Simulation summary

Crystal; Symmetry; System; Method; Remark; Result; experimental value
Na3CrBr6; P-31c; -; LDA; doubtful: it includes the strain energy of another functional's geometry; ΔEf -1.52 eV atom⁻¹; -
Zr2Co2GeSb; I-42d; -; MACE-MPA-0 (machine-learned potential); -; ΔEf -0.63 eV atom⁻¹; -
RbSeO2F; P21/m; -; GGA-PBEsol; -; calculated Eg^dir 3.317 eV; -
TiRhAgAl; I-4m2; keeping the TiCoAgAl lattice; HSE; -; "density of electronic states g(E) within roughly 0.2 eV on either side of the Fermi level 0.633 states/eV per atom; Fermi-surface average of vF 3.369 10⁵ m/s"; -
Ti2CuAl2; R3m; -; SevenNet-0 (machine-learned potential); -; mean atomic volume 15.9 Å³ per atom; -
LaTaN2O; Fmmm; +3% [100] uniaxial strain; r²SCAN; -; "distance from oxygen to the furthest atom in its first coordination sphere 2.092 Å; average strain perpendicular to the loading direction -0.621 %"; -
CrPTe3; C2/m; -2% biaxial strain in the (001) plane; rev-vdW-DF2; -; magnetic moment per atom 0.55 Bohr magnetons per atom; -
Nb3Cr; P6_3/mmc; -; r2SCAN-L; -; "density of electronic states g(E) within roughly 0.4 eV on either side of the Fermi level 0.887 states/eV per atom; energy difference ΔE with respect to the C2/m phase 69.28 meV atom⁻¹"; -
ordered AlP0.2As0.8; Imm2; -; MACE-MPA-0 (machine-learned potential); -; incompressibility 87 GPa; -
YGaBr6; Fm-3m; -; r²SCAN; doubtful; directionally averaged hole effective mass (harmonic mean) 1.216 m0; -
hexagonal WC; P-6m2; -; r²SCAN; -; "a 2.912 Å; lattice parameter c 2.837 Å; ρ 15.61 g/cm3; ⟨dNN⟩ 2.200 Å; minimum distance from W to its nearest neighbors 2.200 Å; distance from tungsten to the furthest atom in its first coordination sphere 2.200 Å"; a = 2.907, c = 2.837 Å (hexagonal), density 15.8 g/cm³ (297 K, approximate)
Cs2Ag3FeO4; Ibam; -; PBE+U; -; "a 5.704 Å; b 11.31 Å; lattice parameter c 12.67 Å"; -